DFT results

With r²SCAN, we obtain for interstitial Ne in CoGaSn (F-43m) a binding energy (BE) of one additional Ne atom of -2.91 eV, a ΔV$_{rel}$(Ne_i) of 13.5 Å3 and a ΔM$_{tot}$ of the cell on adding one Ne atom of 0.00 μB.
With r²SCAN, we obtain for a Ne interstitial defect (Ne$_\text{i}$) in tetragonal O8 Si1 Zr3 (I$\bar{4}$2m) a binding energy (BE) of one additional Ne atom of -2.97 eV, a ΔV$_{rel}$(Ne_i) of 8.3 Å3 and a ΔM$_{tot}$ of the cell on adding one Ne atom of 0.00 μB.
Calculations on a Ne interstitial defect (Ne$_\text{i}$) in monoclinic Nb2 Te3 (C2/m) with r²SCAN+rVV10 (remark: for that concentration alone) yield a binding energy (BE) of one additional Ne atom of -1.48 eV.
With r²SCAN, we obtain for a Ne interstitial defect (Ne$_\text{i}$) in monoclinic Ge3 Si1 Ti4 (P2$_1$/m) a binding energy (BE) of one additional Ne atom of -5.68 eV, a ΔV$_{rel}$(Ne_i) of 16.4 Å3 and a ΔM$_{tot}$ of the cell on adding one Ne atom of 0.00 μB.